First-principles data

GGA-PBEsol gives Ni2Ge (nickel germanide) (P4/nmm, no. 129) ((001) biaxial strain, ε = -1%) (remark: doubtful: the average over energy may be far from the value at the Fermi level itself, and can even change the other way) a density of states within about 0.2 eV of the Fermi energy of 0.263 states/eV per atom.